Computed values

* SnWO₅ in No. 9, -3% uniaxial deformation along [010]: DFT (r2SCAN) volume 11.9 Å³ per atom
* Cd2HgZn3Se6 in P3m1: MACE-MPA-0+D3(BJ) (machine-learned potential) volume 25.8 Å³ per atom